{"compound": "stage-1 potassium graphite", "method": "r2SCAN+rVV10", "volume [Å³ per atom]": 12}
{"compound": "PrNiGa", "space_group": "P4/nmm", "system": "(001) surface, no spin", "method": "r2SCAN", "surface energy [J/m²]": 0.6}
{"compound": "TiV2W", "space_group": "Fm-3m", "method": "r2SCAN", "computed band gap [eV]": 0.0}
{"compound": "α-Al2O3", "space_group": "R-3c", "method": "r2SCAN", "bulk modulus [GPa]": 256, "experiment": "bulk modulus 250 GPa (corundum)"}
{"compound": "Ge3Te2O12", "space_group": "P2_1/c", "method": "HSE06", "formation energy [eV per atom]": -1.2}
{"compound": "CaCdO2", "space_group": "Fd-3m", "system": "substitutional F impurity at the O site", "method": "a hydrogen-like model (on r2SCAN+rVV10's band mass)", "remark": "a hydrogen-like estimate", "F's donor level below the conduction-band bottom, by HSE06 [eV]": 0.02, "defect's deepest level by HSE06, from the nearer band edge [eV]": 0.02}
{"compound": "Mg2PdTe2", "space_group": "I-42d", "system": "(001) facet", "method": "r2SCAN+rVV10", "surface energy [J/m²]": 0.6}
{"compound": "Cu2MgBeAl2Te4Se2", "space_group": "P2", "method": "HSE06", "magnetic moment [μB per atom]": 0.0}
{"compound": "Tl2WO4 (thallium tungstate)", "space_group": "I4/mmm", "method": "r2SCAN", "formation energy [eV per atom]": -1.7, "experiment": "Tl2WO4 (phase not stated): formation enthalpy -1.716 eV/atom (298 K)"}
{"compound": "KNi2Ga4", "space_group": "P4/mmm", "method": "r2SCAN", "density [g/cm³]": 5.34, "cohesive energy [eV/atom]": 3.21, "states at Fermi level [per eV per atom]": 0.503}
{"compound": "Cu3Ga5Sb2S6", "space_group": "I-43m", "system": "(110) surface", "method": "r2SCAN", "ionization energy [eV]": 5.0}
{"compound": "TiSi11N16", "space_group": "Pm", "system": "(20-3) facet", "method": "r2SCAN", "remark": "may be polar", "surface energy [J/m²]": 2.3}